1. wurtzite SiC, started as wurtzite: PBE (remark: doubtful: it includes the strain energy of another functional's geometry) total energy with respect to the P3m1 structure 3.32 meV/atom
2. NaNbO2 (P6_3/mmc): MACE-MPA-0 (machine-learned potential) total energy with respect to the P3m1 structure -426.5 meV/atom
3. Mg3ZnO4 (R-3m): r2SCAN total energy with respect to the P3m1 structure -75.86 meV/atom
4. RuCo (Pm-3m): r2SCAN (remark: doubtful: it includes the strain energy of another functional's geometry) total energy with respect to the P3m1 structure -13.85 meV/atom